Calculated properties

formula & symmetry & case & method & remark & result \\
\hline
copper (Cu) & Fm-3m & Ti_Cu-O_i pair, periodic simulation cell of 108 sites & RPBE on rescaled r²SCAN geometries & not checked against measurements; only an order of magnitude, with no vibrational entropy & log₁₀ K_eq for the pairing reaction X + Y ⇌ XY at 100 °C (dilute limit, concentrations normalized per host atom) 18.5; log₁₀ K_eq for the pairing reaction X + Y ⇌ XY at 400 °C (dilute limit, concentrations normalized per host atom) 10.6 \\
the gas-phase dissociative electron attachment e⁻ + HfPhCl3 → HfPhCl2⁻ + Cl & - & - & ωB97M-V//ωB97X-D3(BJ) & not checked against measurements & thermodynamic energy threshold E_thr at 0 K 4.31 eV \\
bare W(110) & - & (cyclopentadienyl)tris(dimethylamido)hafnium adsorbed on a full inhibitor layer of CF3COOH (bound by CF3COOH → C2OF3* + O* + ½ H2; 3.4 per nm²), less one molecule per cell,, 1.48 nm² cell & r²SCAN+rVV10 & not checked against measurements & non-dissociative adsorption energy (negative if bound) -1.46 eV \\
a-Si3N4 with 4.3 NH2/nm² and 4.3 NH/nm² & - & Hf(NO3)4 adsorbed on a full inhibitor layer of acetic acid (bound by AcOH + NH2* → C2H3O2* + NH3; 4.3 per nm²), 1.16 nm² surface unit cell & r²SCAN+rVV10 & one patch of a glass that a learned potential made; the slab has a lower form & nearest-neighbour distance from the molecule's Hf to inhibitor O 2.18 Å; precursor Hf height relative to the top of the undisturbed layer (highest heavy atom) 1.4 Å; net charge of the adsorbed molecule by Bader charge analysis -0.12 e \\
the gas-phase silylation SiHCl3 + SiH2Cl2 → SiHCl2SiHCl2 + HCl & - & - & PBE0-D3(BJ)//ωB97X-D3(BJ) & not checked against measurements & activation enthalpy ΔH‡ at 298 K for the singlet pathway from isolated reactants 233.1 kJ/mol \\
metallic silver (Ag) & Fm-3m & Os_Ag at the (111) CTB & RPBE on r²SCAN geometries & not checked against measurements; this method finds another magnetic state & E_seg at the site nearest the fault plane, negative for binding 0.032 eV; E_seg at the most stable site near the fault, negative for binding 0.022 eV \\
rearranged hydroxyl-terminated (OH) hexagonal La2O3(0001) slab in which Cl atoms replace 5.0 OH groups per nm² & - & reaction OH(surface) + HCl(g) → Cl(surface) + H2O(g), surface unit cell of 1.20 nm² & rev-vdW-DF2//r²SCAN+rVV10 & not checked against measurements; a rebuilt layer, which a real surface needn't reach & average reaction energy from zero to this coverage -0.89 eV; average ΔE of reaction over the coverage range from 2.5 per nm² to the present coverage -0.77 eV \\
decomposition SiFN(CH3)2* → SiN(CH3)2* + F* over Si-terminated PtSi(011), indexed with b < a < c & - & - & optB88-vdW//rev-vdW-DF2 & not checked against measurements & reaction energy with each species adsorbed separately -0.15 eV \\
amorphous Ga-Zn mixed oxide with a molar Ga-to-Zn ratio of 2:1 & - & O atom (bonded to 2 Ga and 1 Zn at 1.81 to 2.05 Å), undefected host, quenched structure no. 2 & LAK on r²SCAN geometries & such values missed their lab check; a learned potential made the glass & C_Q (e²qQ/h) of ¹⁷O -4.73 MHz \\
amorphous In-Ga-Zn oxide (In:Ga:Zn = 2:1:2) & - & Zn atom (bonded to 4 O; to 5 O without the defect; 2.79 Å from the defect) at an O vacancy (charge +2; the missing O was bonded to 2 In and 1 Zn; nearest metals In at 2.3 Å, In at 2.4 Å, Zn at 2.8 Å, In at 2.8 Å and In at 3.1 Å) & r2SCAN & not checked against measurements; a learned potential made the glass; without the cell's charged background, about 0.2 eV higher per unit of positive charge; with the core hole its sign may differ & initial-state Zn 1s core-level shift (CLS) from the mean Zn binding energy in the defect-free film 0.33 eV; initial-state Zn 1s core-level binding energy shift relative to the same atom in the defect-free structure 0.43 eV \\
H-covered Ru(0001) (θ = 1 ML, fcc sites) & - & C atom (in C8H25MoN4; bonded to 3 H and N; one of 8 alike) of reacted Mo(NMe2)4 (turned into C8H25MoN4 (with H from the slab, on Ru)), adsorption density 0.99 nm⁻² & PBEsol ΔSCF on r²SCAN+rVV10 geometries & not checked against measurements; other products may be lower & core-level C 1s binding-energy shift (relative to C bonded to 3 H and N in gaseous Mo(NMe2)4, after adding the adsorbate-free surface's work function) 0.02 eV \\
polar orthorhombic (space group No. 29) ZrO2 co-substituted with La (6.25% of cation sites) and Si (3.12% of cation sites) plus compensating O-site vacancies (1.56% of O sites) & - & relaxed lattice parameters and positions (zero stress), one Zr29La2SiO63 SQS, no configurational averaging & r²SCAN+rVV10 & not checked against measurements & average high-frequency dielectric constant ε_∞ 4.94 \\
amorphous Al2O3 with 7.2 OH per nm² & - & reaction O-H* + MoO2Cl2 → O-MoO2Cl* + HCl at a full inhibitor layer of hexamethyldisilazane (bound by SiMe3(NHSiMe3) + H* → SiC3H9* + SiC3H11N; 2.7 per nm²), 1.11 nm² cell & HSE06-D3(BJ)//r²SCAN+rVV10 & not checked against measurements; from a constrained structure, not a true saddle; one patch of a glass that a learned potential made; the products lie above the transition state; the slab has a lower form & transition-state energy relative to the separated reactants -0.20 eV \\
elemental silicon (Si) & Fd-3m & (111) cleavage through a layer of substitutional S on Si sites, 1 S per 4 primitive in-plane unit cells (planar density 1.95 × 10¹⁴ cm⁻²), electrically neutral cell, cleaved between layers initially 2.36 Å apart, S on the relaxed fracture surface & r2SCAN & may depend on the slab's thickness; on a k-mesh that may miss the band edges & calculated slab E_g (incl. surface states) 0.22 eV \\
IGZO (ZnInGaO4) & R3m & Ag at an interstitial site & HSE06 & a lower state may be missing; this method missed its lab check on levels & 0–0 transition energy for electron capture starting from charge state +2 2.41 eV; Franck–Condon shift for electron capture at charge +2 0.98 eV; mean phonon energy E_ph for capture of an electron by the +2 charge state 59 meV; lower limit on the Huang–Rhys factor for electron capture by a center of charge +2 16.7; classical CC-diagram barrier to nonradiative electron trapping by a defect of charge +2 0.51 eV; peak emission energy E_em for electron capture at charge +2 (if radiative) 1.42 eV \\
gas-phase dissociative ionization e⁻ + SnMe3(iPr) → SnMe2(iPr)⁺ + CH3 + 2 e⁻ & - & - & B2GP-PLYP-D3(BJ)//ωB97X-D3(BJ) & not checked against measurements & thermodynamic energy threshold E_thr at 0 K 9.09 eV \\
electron-impact ion-pair formation from gas-phase SnF3I giving I⁺ and SnF3⁻ & - & - & B2GP-PLYP-D3(BJ)//ωB97X-D3(BJ) & not checked against measurements & thermodynamic energy threshold E_thr at 0 K 8.60 eV \\
gas-phase dissociation Si(tBu)F3⁺ → Si(tBu)F2 + F⁺ & - & - & ωB97M-V//ωB97X-D3(BJ) & not checked against measurements & energy change on dissociation at 0 K 14.59 eV \\
a-SiCN:H with 39 at.% H (modeled as Si36N22C28H54) & - & one CO molecule, min.-energy site, 1 cell, d(center–nearest atom) = 2.96 Å in pristine glass, min. contact d(C···H) = 2.66 Å & r²SCAN on r²SCAN+rVV10 geometries & not checked against measurements; the glass is a bond-switching model; for the intact gas, which may also react with the glass & solution energy (relative to the free gas, negative if bound) -0.15 eV \\
clean Ge(001)-(2×1) with a top layer of Si & - & reaction Si2H6(g) → SiH3* + SiH3* (dissociative adsorption; the two halves go to the two atoms of one dimer) at whichever two nearby dimer atoms give the lowest path (bare Si and bare Si), surface cell area 2.56 nm² & HSE06-D3(BJ)//r²SCAN+rVV10 & not checked against measurements & ΔE_ads before reaction (negative if bound) -0.79 eV; energy of reaction, from isolated reactants to product -2.73 eV \\
dissociation of adsorbed SiClF into SiF* and Cl* on Si-terminated Mo5Si3(110) & - & - & rev-vdW-DF2 & - & breaking Si-Cl bond distance at the TS 2.87 Å; magnitude of the TS imaginary frequency with the slab atoms held fixed 133 cm⁻¹; q_ads(TS), net Bader charge -0.60 e; ZPE correction to the forward barrier -0.02 eV \\
the gas-phase ligand exchange RuCl2(CO)3 + BH3 → RuHCl(CO)3 + BH2Cl & - & - & ωB97X-D3(BJ) & - & singlet TS entropy with respect to the isolated reactants (step 2 of 2, 298 K, 1 bar) -154.1 J/(mol K); ZPE(TS) − ΣZPE(separated reactants) for step 2 of 2 on the singlet path 9.7 kJ/mol \\
Ge–H bond scission by OH⁻(aq) in the Ge(GeH3)2F-H cluster model of germanium & - & 3 extra explicit H2O, [etchant] = 1 M, associative pathway & ωB97M-V/C-PCM//B3LYP-D4 & this method missed its lab check; no saddle was found, so a constrained structure stands in for it & Gibbs energy of the Ge–H cleavage transition state (TS2) at 25 °C measured from the reactants at infinite separation 90.3 kJ/mol \\
(21-33) TB in hcp-Os & - & - & LAK + Landauer transport & the same calculation in r2SCAN missed its lab check & ASR (area-specific resistance) 0.966 fΩ m²; 1 − T̄ (T̄ = mean electron transmission probability) 56.3 %; Landauer conductance divided by cross-sectional area 0.5831 ×10¹⁵ S/m² \\